Simulation summary

compound & case & theory & remark & result \\
\hline
the reaction CH3NCH2O* → CH3NCH2* + O* on Cu(111) & - & harmonic transition-state theory on r2SCAN+rVV10//rev-vdW-DF2 & the same calculation in rev-vdW-DF2 missed its lab check on barriers & log10 of the forward rate coefficient in s⁻¹ at 200 °C 6.7; log10 of the forward rate coefficient in s⁻¹ at 300 °C 7.9; log10 of the forward rate coefficient in s⁻¹ at 400 °C 8.8; common logarithm of the rate constant of the back reaction in s⁻¹ per site, at 300 °C and unit coverages 8.6 \\
HF attack on a SiH2(OH)-Ge(GeH3)3 cluster representing SiGe with Si–Ge bond rupture in aqueous medium & 3 additional explicit H₂O, etchant at 1 mol L⁻¹, associative reaction path & PBE0-D3(BJ)/SMD//B3LYP-D4 & this method missed its lab check; ωB97M-V's barriers for Ge and SiGe are far above those from measured etch rates & Gibbs energy of activation at 25 °C taken as the largest increase from the reactants or any preceding minimum 55.5 kJ mol⁻¹; log10(k_Eyring/s⁻¹) per bond at 25 °C with 1 mol/L etchant 3.1 \\